Simulation summary

RuZrB (space group Pmma, #51)
functional: PBEsol
shear modulus of elasticity: 142 GPa
Young's modulus: 356 GPa